Calculated properties

compound	symmetry	method	net magnetization μ_0M due to spin canting [mT]
orthorhombic FeOsO₄	P2₁2₁2	r2SCAN+U	0
perovskite InCrO₃	-	r2SCAN+U	12.1